RPBE ΔSCF on r2SCAN+rVV10 geometries predicts that a surface Ni atom (bonded to 4 Si, and to Cl and W of the adsorbate; 0.2 Å above the adsorbate-free surface's top heavy atom) beside intact adsorbed WCl5 on bare Pnma-NiSi(010) (shortest cell edge along b) (coverage 0.89 per nm²) (remark: its lab check passed, but had no case like this; the thin slab distorts; the surface is metastable, as it has a lower form; its calibration, in a metal, may not carry over; at best metastable, as a reacted form is lower) has a Ni 2p3/2 binding energy (referenced to the Fermi level, calibrated to one measured line) of 852.91 eV.